| Crystal | Symmetry | System | lab value | Functional | Remark | Result |
|---|---|---|---|---|---|---|
| HgZn4Te5 | I-4 | - | - | PBEsol | - | V/N 29.1 Å³ per atom |
| Sc5Ga3N8 | P4mm | - | - | r2SCAN | - | E_form -1.39 eV/atom |
| Al₂Pd | P6̄2m | - | - | LDA | - | N(E) within ~0.2 eV of EF 0.333 states/eV per atom; relative energy vs. the Fm3̄m polymorph 29.58 meV atom⁻¹ |
| AlIn₂As₂N | Imm2 | - | - | PBEsol | - | wavenumber of the lowest-lying optical phonon at the Brillouin zone centre (negative if imaginary) 42.46 cm^-1 |
| Cu₅AuPt₂ | I4/mmm | - | - | r2SCAN | - | bulk resistivity at room temperature 3.2 uOhm cm |
| γ-P3N5 | Imm2 | at 8 GPa | - | PET-OMat-S (machine-learned potential) | - | average lattice thermal conductivity at room temperature 88.29 W/(m·K); orientation-averaged phonon thermal conductivity at room temperature for isotopically pure material 88.49 W/(m·K) |
| AlMn₃V₂ | Cmmm | -0.8% uniaxial strain parallel to [100] | - | r2SCAN | doubtful | length of lattice vector a 4.211 Å; lattice parameter b 12.73 Å; c-axis length 3.043 Å; crystal density 5.980 g/cc; average nearest-neighbour interatomic distance 2.583 Å; shortest center-to-vertex distance in the Mn coordination polyhedron 2.568 Å |
| C15 Ni₂La | Fd3̄m | - | Ni2La (phase not stated): formation enthalpy -59.9 kJ/mol | PBEsol | - | E_form -0.33 eV/atom |
| W2Ge3 | I4/mmm | - | - | HSE06 | - | wavenumber of the lowest-lying optical phonon at the Brillouin zone centre (negative if imaginary) 82.47 cm^-1 |
| V₂ZrC₂ | Immm | - | - | PBEsol | - | longitudinal wave speed cL in a polycrystal 8.153 km s⁻¹; shear sound speed (polycrystalline) 4.912 km s⁻¹; θD^el 705.4 K |
| AgCaSb | F4̄3m | - | - | HSE06 | - | me* 0.37 m_e |
| Ga₂CS | I4̄2d | under biaxial strain of -2.4% in the (100) plane | - | HSEsol | - | theoretical minimum vertical band gap 2.238 eV |